Computed values

## cubic yttrium sesquioxide (No. 206), point defect Sn_{Y}, Y site type: 6 × O at mean 2.28 Å, spin polarization 1 μB at q = 0 and 0 μB at q = -1
HSE results
remark: one charge is never the lowest (negative U); the host also self-traps holes; such energies were too low in their lab check
vertical optical emission energy, defect to valence band, charge -1 before capture: 2.14 eV
vertical photoionisation energy for hole release from charge state 0: 4.90 eV

## GaN (gallium mononitride), nearest-neighbor Al_{Ga}–Li_{Ga} pair, overall spin moment 1 μB when the defect charge is -1, 0 μB when it is -2
HSE results
remark: such energies were too low in their lab check
vertical transition energy for radiative electron capture, initial charge state -1: 1.25 eV
vertical optical transition energy for electron ionization at q = -2: 2.64 eV
vertical optical emission energy, defect to valence band, charge -2 before capture: 0.57 eV
vertical photoionisation energy for hole release from charge state -1: 1.96 eV

## monoclinic hafnium(IV) oxide (No. 14), nearest-neighbor C_{O}–Si_{Hf} pair, 4-fold Hf-coordinated O site, mean distance 2.20 Å, total magnetic moment 0 μB for q = +2 and 1 μB for q = +1, metastable configuration for q = +2
HISS results
remark: it has rearranged away from the named sites; one charge is never the lowest (negative U); such values missed their lab check
vertical transition energy for radiative electron capture, initial charge state +2: 2.34 eV
vertical optical transition energy for electron ionization at q = +1: 5.04 eV

## AlN (aluminium nitride), point defect Na_{Al}, overall spin moment 1 μB when the defect charge is -1, 0 μB when it is -2
HSE results
remark: such energies were too low in their lab check
vertical transition energy for radiative electron capture, initial charge state -1: 2.96 eV
vertical optical transition energy for electron ionization at q = -2: 4.40 eV
vertical optical emission energy, defect to valence band, charge -2 before capture: 1.20 eV
vertical photoionisation energy for hole release from charge state -1: 2.64 eV